{"compound": "amorphous InGaZnO4 cooled from the melt at 3 K/ps", "system": "Ga atom (bonded to 4 O; 3.90 Å from the defect) at interstitial H (charge -1; as a hydroxyl; nearest metals Zn at 2.5 Å, Zn at 2.6 Å, Ga at 2.7 Å, Zn at 2.8 Å and Ga at 3.2 Å)", "method": "r²SCAN", "remark": "not checked against measurements; a learned potential made the glass; metals trap two of the electrons, and in HSE06 such forms are almost never as stable as charge +1; includes a lasting rearrangement of the glass; without the cell's charged background, about 0.2 eV higher per unit of positive charge; with the core hole its sign may differ", "Ga 1s BE shift (initial state only) vs. mean Ga BE of the defect-free film [eV]": 0.12, "Ga 1s BE shift (initial state only, same atom, defective minus pristine) [eV]": 0.22}
{"compound": "Ga2O3 in the amorphous state", "system": "Ga atom (bonded to 4 O; to 5 O without the defect; 3.17 Å from the defect) at an O vacancy (charge +2; the missing O was bonded to 3 Ga; nearest metals Ga at 2.1 Å, Ga at 2.4 Å, Ga at 3.0 Å, Ga at 3.2 Å and Ga at 3.5 Å)", "method": "r²SCAN", "remark": "not checked against measurements; a learned potential made the glass; the structure isn't a minimum in HSE06; includes a lasting rearrangement of the glass; without the cell's charged background, about 0.2 eV higher per unit of positive charge; with the core hole its sign may differ", "Ga 1s BE shift (initial state only) vs. mean Ga BE of the defect-free film [eV]": 0.64, "Ga 1s BE shift (initial state only, same atom, defective minus pristine) [eV]": 0.11}